First-principles data

v2-sregTM gives calcium-intercalated graphite (CaC6) a near-Fermi-level density of states (DOS, window half-width ≈ 0.2 eV) of 0.208 states/eV per atom. HSE06 predicts that the (100) surface of NiAgZn4 (C2/m) (17.2 Å film) (remark: doubtful) has a near-Fermi-level density of states (DOS, window half-width ≈ 0.2 eV) of 0.214 states/eV per atom. HSE06 gives TaWGe2Si2 (P4/mmm) a near-Fermi-level density of states (DOS, window half-width ≈ 0.2 eV) of 0.189 states/eV per atom. r2SCAN gives the (110) surface plane of SrLa4 (I4/mmm, #139) (7.8 Å slab) (remark: doubtful) a near-Fermi-level density of states (DOS, window half-width ≈ 0.2 eV) of 1.419 states/eV per atom. HSE06 gives the (311) surface of L12 FePd3 (Pm-3m) (6.9 Å film) (remark: doubtful: the cells may be in different spin or electronic states, so their differences needn't come from the stated change) a near-Fermi-level density of states (DOS, window half-width ≈ 0.2 eV) of 0.299 states/eV per atom, a near-E_F spin polarization of -28.76 % and a largest atomic spin magnetic moment of 3.855 μ_B. HSEsol predicts that the (110) surface of Ca3MgIn4 (P4/mmm) (13.1 Å film) (remark: doubtful: the cell's symmetry or starting geometry may have kept it from a lower structure) has a near-Fermi-level density of states (DOS, window half-width ≈ 0.2 eV) of 0.332 states/eV per atom. r2SCAN+D3(BJ)-ATM gives HfAuAl (P-62m, #189) a near-Fermi-level density of states (DOS, window half-width ≈ 0.2 eV) of 0.319 states/eV per atom. PBEsol gives Ba3In4Ge2 (C2/m) a near-Fermi-level density of states (DOS, window half-width ≈ 0.2 eV) of 0.269 states/eV per atom, a G_Hill of 18.73 GPa, an isotropic Young's modulus in the Voigt–Reuss–Hill (VRH) scheme of 47.19 GPa, a VRH Poisson's ratio of 0.260, a longitudinal sound velocity v_l (polycrystalline) of 3.058 km/s and a v_t (polycrystal) of 1.743 km/s. PBEsol gives the (100) surface plane of BaZnAl3 (I-4m2, #119) (13.4 Å slab) (remark: doubtful: the k-mesh, or the interpolation on it, may be too coarse) a near-Fermi-level density of states (DOS, window half-width ≈ 0.2 eV) of 0.464 states/eV per atom. r2SCAN gives Co3PtPd (R3m, #160) a near-Fermi-level density of states (DOS, window half-width ≈ 0.2 eV) of 0.799 states/eV per atom, a near-E_F spin polarization of -64.40 %, a G_Hill of 91.89 GPa, an isotropic Young's modulus in the Voigt–Reuss–Hill (VRH) scheme of 241.6 GPa, a C11 of 382.1 GPa and a C12 of 150.6 GPa. OFR2 predicts that Sr2ZnGeN (P21/m) has a near-Fermi-level density of states (DOS, window half-width ≈ 0.2 eV) of 0.550 states/eV per atom. HSE12s predicts that a film with its surfaces parallel to the (111) planes of Pd6Zn2B (ca. 9 Å thick, in the ordered crystal's own setting) (remark: doubtful) has a near-Fermi-level density of states (DOS, window half-width ≈ 0.2 eV) of 0.184 states/eV per atom. r2SCAN predicts that a film with its surfaces parallel to the (100) planes of Pd4Au4Bi (~9 Å thick, indexed on the ordered crystal's axes, outermost Au replaced by Cd) has a near-Fermi-level density of states (DOS, window half-width ≈ 0.2 eV) of 0.509 states/eV per atom. r2SCAN+SOC gives LaAuAgGe2 (I-4m2) a near-Fermi-level density of states (DOS, window half-width ≈ 0.2 eV) of 0.262 states/eV per atom. HSE06 gives the (11-20) surface plane of In2PAs (P-6m2, #187) (3.9 Å slab) (remark: doubtful) a near-Fermi-level density of states (DOS, window half-width ≈ 0.2 eV) of 0.383 states/eV per atom. PBEsol gives HfZrGa2 (I4_1md, #109) a near-Fermi-level density of states (DOS, window half-width ≈ 0.2 eV) of 0.517 states/eV per atom, a G_Hill of 82.50 GPa, an isotropic Young's modulus in the Voigt–Reuss–Hill (VRH) scheme of 204.1 GPa, a C11 of 209.3 GPa, a C12 of 97.83 GPa and a C13 of 66.81 GPa.